Simulation summary

crystal	space group	system	functional	result
monoclinic Al2Ni3Co2 (110)	C2/m	9.8 Å film	GGA-PBEsol	workfunction 4.54 eV
NiAs-type aluminum phosphide	-	Ge incorporated on the P sublattice, 1 in 24	PET-MAD-S 1.6 (machine-learned potential)	substitution energy E_sub 1.63 eV
tetragonal GaHg2CuS4	I-4	-	GGA-PBEsol	elastic stiffness c33 87.29 GPa; elastic stiffness c44 34.19 GPa; ν_H 0.349
rhombohedral Ti2SbTe2	R-3m	sheet, 1 layer	mBEEF	D(E) averaged from about 0.2 eV below to about 0.2 eV above E_F 0.562 states/eV per atom
tetragonal BaGeP2 (110)	I-42d	10.2 Å film	r²SCAN+SOC	E_vac − E_VBM 4.21 eV
MgInVCl6	P312	-	r²SCAN	cell volume per atom 25.7 Å³ per atom
tetragonal Zn4Ag4Au5	I4/m	-	r²SCAN	cell volume per atom 16.4 Å³ per atom
monoclinic Hf3S4Te2	C2/m	sheet, 2 layers	r²SCAN+SOC	workfunction 5.01 eV
orthorhombic Al2CuIr	Cmme	Si incorporated on the Al sublattice (12-fold site), 1 in 24	MACE-MPA-0 (machine-learned potential)	substitution energy E_sub 0.42 eV
tetragonal Bi4SnSc5	I4/m	Pb incorporated on the Bi sublattice, 1 in 12	GGA-PBEsol	substitution energy E_sub 1.03 eV
cubic AlCuPtTi (110)	F-43m	8.6 Å film	mTASK	workfunction 3.94 eV
HgB4O7	Pmn21	Al substituting for Hg, 1 in 4	r²SCAN	substitution energy E_sub -3.48 eV